DFT results

| crystal | system | method | remark | result |
|---|---|---|---|---|
| decomposition of surface-bound BHCl to surface-bound BCl and hydrogen adatom on Rh(100) | - | r2SCAN+rVV10//rev-vdW-DF2 | not checked against measurements | energy of reaction with all species adsorbed separately -0.99 eV |
| H2O* → OH* + H* step on an Ir(111) slab with 2.5 Me-amd per nm² already adsorbed | 1.61 nm² cell, Me-amd: N,N'-dimethylacetamidinate | r2SCAN+rVV10//rev-vdW-DF2 | not checked against measurements | energy of reaction with all species adsorbed separately 0.12 eV |
| decomposition of surface-bound CCHCHC(O)CCHCHC to surface-bound CCHCHCCCHCHC and oxygen adatom on Pt(111) | - | RPBE//rev-vdW-DF2 | not checked against measurements | energy of reaction with all species adsorbed separately 0.23 eV |
| elementary step HCHO* + * → CH2* + O* on Ni2Al3(10-11) with Al termination | - | optB88-vdW//rev-vdW-DF2 | not checked against measurements | energy of reaction with all species adsorbed separately -1.75 eV |
| a-GeSe | reaction Ge-Ge + CH3OH → Ge-OCH3 + H-Ge of one molecule with one Ge-Ge bond, lowest identified by screening such bonds | PBE0-D3(BJ) on r2SCAN+rVV10 geometries | the same calculation in r2SCAN+rVV10 missed its lab check on reaction energies; a learned potential made the glass | reaction energy relative to the gas-phase molecule and the pristine glass (negative = exothermic) 0.63 eV |
| elementary step CH3CH(CH3)NH2* + * → CH3CH(CH2)NH2* + H* on NiAl(100) with Al termination | - | r2SCAN+rVV10//rev-vdW-DF2 | not checked against measurements | energy of reaction with all species adsorbed separately -0.88 eV |
| WO2Cl2_ads + Si(CH3)3_ads → WO2Cl_ads + SiCl(CH3)3_ads over W(110) | - | RPBE//rev-vdW-DF2 | this method puts whole depositions too far uphill; a pose with a barely broken bond is lower | energy of reaction with all species adsorbed separately 0.16 eV |
| surface-fluorinated wurtzite ZnO(10-10), θ(F) = 11.9 nm⁻² | ligand transfer F* + Zn(acac)2 → acac* + ZnF(acac), which hands acac to a top Zn atom (originally bonded to 4 F and 1 O), cell area 1.34 nm² | ωB97M-V//r2SCAN+rVV10 | not checked against measurements; the surface is metastable, as it has a lower form | reaction energy with the surface in its lowest-energy configuration found, separated reactants to separated products -0.27 eV |
| Si2H6* → SiH3SiH2* + H* elementary reaction on Si-terminated PtSi ((011) facet, axes b < a < c) with an Si precoverage of 15.8 per nm² | A = 1.58 nm² | r2SCAN+rVV10//rev-vdW-DF2 | not checked against measurements; the surface itself rearranges; the layer rearranges into a lower form than its reference; an adsorbed state may be short-lived; the search may have missed a lower arrangement of the layer | energy of reaction with all species adsorbed separately -1.29 eV |
| hydroxylated TiO2 (anatase) (001), 4.7 terminal OH/nm^2 | reaction O-TiCl3* + H2O → O-TiCl2(OH)* + HCl (co-reactant's ligand exchange; following O-H* + TiCl4 → O-TiCl3* + HCl; the grafted Ti is bonded to one O and one OH of the surface), surface supercell of 1.28 nm² | ωB97M-V//r2SCAN+rVV10 | not checked against measurements | best-site reaction energy including product desorption, from separated reactants to separated products (best of the sites found) -0.43 eV |
| conversion of the ring species cyclo[C(CH2CH3)CH2CH2CH2CH2]* to cyclo[C(CH2CH3)CH2CH2CH2CH]* with release of H* onto Co/Si-terminated CoSi2(110) | - | optB88-vdW//rev-vdW-DF2 | not checked against measurements | energy of reaction with all species adsorbed separately -0.17 eV |
| 7 at.% F-doped silica glass (SiOF) modeled as Si36F8O68 | reaction Si-O + HBr → Si-Br + H-O of one molecule with one Si-O bond, at one 1.59 Å bond picked as typical, with the attacked Si bonded to 1 F and 3 O, and the leaving O to 2 Si at an angle of 153° to the bond | rev-vdW-DF2 on r2SCAN+rVV10 geometries | the same calculation in r2SCAN+rVV10 missed its lab check on reaction energies; the glass is a bond-switching model; the attacked bond doesn't fully break | reaction energy relative to the gas-phase molecule and the pristine glass (negative = exothermic) 1.04 eV |